Calculated properties

Q: What does PBEsol ΔSCF on r2SCAN+rVV10 geometries give for a surface Ti atom (bonded to 2 H and 7 Si; level with the adsorbate-free surface's top heavy atom) beside intact adsorbed trisilylamine on bare C54-TiSi2(001) (coverage 0.64 per nm²) (remark: its lab check passed, but had no case like this; the thin slab distorts; the surface is metastable, as it has a lower form; its calibration, in a metal, may not carry over; at best metastable, as a reacted form is lower; a bond of the surface opens)?
A: The titanium 2p3/2 electron binding energy below the Fermi level after calibration against a single experimental peak is 453.92 eV.

Task: estimate the r2SCAN ΔSCF on r2SCAN+rVV10 geometries result for a surface Ti atom (bonded to 5 N, and to Pt of the adsorbate; 0.2 Å above the adsorbate-free surface's top heavy atom) beside intact adsorbed Pt(MeCp)Me3 on clean TiN(100) (θ = 0.86 nm⁻²) (remark: its lab check passed, but had no case like this; partly dissociated, with a bond stretched by over 18%; its calibration, in a metal, may not carry over).
Answer: titanium 2p3/2 electron binding energy below the Fermi level after calibration against a single experimental peak 455.44 eV